derived from HSE06, and from the study of self-trapping (r2SCAN, with the carrier's self-interaction removed), with any spin-orbit correction run on NaInSi2O6 in C2/c finished: calculated conduction band minimum relative to the small hole polaron level, with any spin-orbit correction to Eg = 3.19 eV